With HSE12s, we obtain for a (100) slab of ScZr2Ni2 (P4/mbm) (film thickness 10.9 Å) (remark: doubtful: it includes the strain energy of another functional's geometry) a surface energy of 1.56 J/m2. Calculations on PtAu3In2 (C2/m) with PBEsol yield a bulk modulus of 121 GPa. Calculations on ZnCrAlS4 (Imma) with LDA yield a largest spin moment on one atom of 2.818 μB. Calculations on a two-dimensional crystal of Ge6SnTe8 (R-3) (2 ML) with LDA yield an electron affinity of 5.16 eV. Calculations on a W_{Mo} center in Hf2MoZn2 (Cmmm) (1-in-7 replacement) with PBEsol yield a density of states within about 0.4 eV of the Fermi level of 0.761 states/eV per atom. Calculations on a neutral Ge interstitial in LaGa2Ge2 (P-3m1) (30-atom cell) with r2SCAN+D3(BJ) yield a density of states within about 0.4 eV of the Fermi level of 0.316 states/eV per atom. Calculations on SnC7 (P-43m) with vdW-DF-cx yield a volume of 8.1 Å³/atom. With LDA, we obtain for Al5As2P2Sb (Imm2) (remark: doubtful: it includes the strain energy of another functional's geometry) an energy of formation of -0.44 eV/atom.